## tetragonal TiTaNiPt (#99)
DFT-r2SCAN results
C_abs/V of a small sphere in water (400–700 nm): 11 μm²/μm³
C_abs/V of a small sphere in water (700–1350 nm): 4.5 μm²/μm³

## orthorhombic IrGe (#62)
DFT-r2SCAN results
C_abs/V of a small sphere in water (400–700 nm): 12 μm²/μm³
C_abs/V of a small sphere in water (700–1350 nm): 7.4 μm²/μm³

## tetragonal TiIr4Zn2Ga (#123)
DFT-r2SCAN results
C_abs/V of a small sphere in water (400–700 nm): 8.8 μm²/μm³
C_abs/V of a small sphere in water (700–1350 nm): 5.2 μm²/μm³

## orthorhombic Hf3Ga (#63)
DFT-r2SCAN results
C_abs/V of a small sphere in water (400–700 nm): 17 μm²/μm³
C_abs/V of a small sphere in water (700–1350 nm): 5.6 μm²/μm³

## Sr3Pd2Au (Cmmm)
DFT-r2SCAN results
C_abs/V of a small sphere in water (400–700 nm): 30 μm²/μm³
C_abs/V of a small sphere in water (700–1350 nm): 7.2 μm²/μm³

## hexagonal ScRuP (#189)
DFT-r2SCAN results
C_abs/V of a small sphere in water (400–700 nm): 11 μm²/μm³
C_abs/V of a small sphere in water (700–1350 nm): 5.7 μm²/μm³

## tetragonal BaMg2AgSi (#107)
DFT-r2SCAN results
C_abs/V of a small sphere in water (400–700 nm): 17 μm²/μm³
C_abs/V of a small sphere in water (700–1350 nm): 6.1 μm²/μm³

## monoclinic SnAsSe4 (#12)
r²SCAN+rVV10 results
C_abs/V of a small sphere in water (400–700 nm): 6.1 μm²/μm³
C_abs/V of a small sphere in water (700–1350 nm): 5.4 μm²/μm³

## trigonal BaNi6B4 (#164)
DFT-r2SCAN results
C_abs/V of a small sphere in water (400–700 nm): 20 μm²/μm³
C_abs/V of a small sphere in water (700–1350 nm): 7.0 μm²/μm³

## tetragonal Y2Pt3CuSn4 (#115)
DFT-r2SCAN results
C_abs/V of a small sphere in water (400–700 nm): 19 μm²/μm³
C_abs/V of a small sphere in water (700–1350 nm): 7.7 μm²/μm³

## tetragonal La3YAg4 (#123)
DFT-r2SCAN results
C_abs/V of a small sphere in water (400–700 nm): 28 μm²/μm³
C_abs/V of a small sphere in water (700–1350 nm): 7.4 μm²/μm³

## Mg6PdPt2 (P-3m1)
DFT-r2SCAN results
C_abs/V of a small sphere in water (400–700 nm): 25 μm²/μm³
C_abs/V of a small sphere in water (700–1350 nm): 3.3 μm²/μm³

## orthorhombic BaAgSn2 (#63)
DFT-r2SCAN results
C_abs/V of a small sphere in water (400–700 nm): 19 μm²/μm³
C_abs/V of a small sphere in water (700–1350 nm): 8.0 μm²/μm³

## monoclinic CaAg3In2 (#12)
DFT-r2SCAN results
C_abs/V of a small sphere in water (400–700 nm): 18 μm²/μm³
C_abs/V of a small sphere in water (700–1350 nm): 3.9 μm²/μm³

## tetragonal Ba2IrAuN (#123)
r²SCAN+rVV10 results
C_abs/V of a small sphere in water (400–700 nm): 22 μm²/μm³
C_abs/V of a small sphere in water (700–1350 nm): 11 μm²/μm³

## hexagonal Y3NiAl3Si2 (#189)
DFT-r2SCAN results
C_abs/V of a small sphere in water (400–700 nm): 11 μm²/μm³
C_abs/V of a small sphere in water (700–1350 nm): 4.3 μm²/μm³

## tetragonal PuB4 (#127)
DFT-r2SCAN results
C_abs/V of a small sphere in water (400–700 nm): 16 μm²/μm³
C_abs/V of a small sphere in water (700–1350 nm): 4.5 μm²/μm³

## rhombohedral Ni2Te3 (#166)
r²SCAN+rVV10 results
C_abs/V of a small sphere in water (400–700 nm): 23 μm²/μm³
C_abs/V of a small sphere in water (700–1350 nm): 4.0 μm²/μm³

## UTl3 (Pm-3m)
DFT-r2SCAN results
C_abs/V of a small sphere in water (400–700 nm): 18 μm²/μm³
C_abs/V of a small sphere in water (700–1350 nm): 3.1 μm²/μm³

## monoclinic Au8GeSb2 (#12)
DFT-r2SCAN results
C_abs/V of a small sphere in water (400–700 nm): 14 μm²/μm³
C_abs/V of a small sphere in water (700–1350 nm): 2.4 μm²/μm³

## Nb5W3 (P4/mmm)
DFT-r2SCAN results
C_abs/V of a small sphere in water (400–700 nm): 11 μm²/μm³
C_abs/V of a small sphere in water (700–1350 nm): 4.4 μm²/μm³

## Mn4InC2As (P-6m2)
DFT-r2SCAN results
C_abs/V of a small sphere in water (400–700 nm): 10 μm²/μm³
C_abs/V of a small sphere in water (700–1350 nm): 3.5 μm²/μm³

## tetragonal LaZnGa6 (#123)
DFT-r2SCAN results
C_abs/V of a small sphere in water (400–700 nm): 10 μm²/μm³
C_abs/V of a small sphere in water (700–1350 nm): 3.5 μm²/μm³

## tetragonal Pd12P5 (#87)
DFT-r2SCAN results
C_abs/V of a small sphere in water (400–700 nm): 17 μm²/μm³
C_abs/V of a small sphere in water (700–1350 nm): 5.7 μm²/μm³

## tetragonal Fe4CoRhSi2 (#115)
DFT-r2SCAN results
C_abs/V of a small sphere in water (400–700 nm): 14 μm²/μm³
C_abs/V of a small sphere in water (700–1350 nm): 4.2 μm²/μm³

## tetragonal Ba2Pd3AuGa4 (#115)
DFT-r2SCAN results
C_abs/V of a small sphere in water (400–700 nm): 31 μm²/μm³
C_abs/V of a small sphere in water (700–1350 nm): 4.4 μm²/μm³

## tetragonal Cr2Mn3Ga (#123)
DFT-r2SCAN results
C_abs/V of a small sphere in water (400–700 nm): 14 μm²/μm³
C_abs/V of a small sphere in water (700–1350 nm): 6.8 μm²/μm³

## orthorhombic BaAu10Al2 (#69)
DFT-r2SCAN results
C_abs/V of a small sphere in water (400–700 nm): 21 μm²/μm³
C_abs/V of a small sphere in water (700–1350 nm): 3.5 μm²/μm³

## cubic HfRhSn (#216)
DFT-r2SCAN results
C_abs/V of a small sphere in water (400–700 nm): 5.5 μm²/μm³
C_abs/V of a small sphere in water (700–1350 nm): 9.6 μm²/μm³

## tetragonal PdIn4 (#123)
DFT-r2SCAN results
C_abs/V of a small sphere in water (400–700 nm): 12 μm²/μm³
C_abs/V of a small sphere in water (700–1350 nm): 3.0 μm²/μm³

## hexagonal ordered Mg2.5Zn0.5In (#194)
DFT-r2SCAN results
C_abs/V of a small sphere in water (400–700 nm): 6.6 μm²/μm³
C_abs/V of a small sphere in water (700–1350 nm): 3.3 μm²/μm³

## tetragonal Ca5PdZn4 (#123)
DFT-r2SCAN results
C_abs/V of a small sphere in water (400–700 nm): 36 μm²/μm³
C_abs/V of a small sphere in water (700–1350 nm): 4.0 μm²/μm³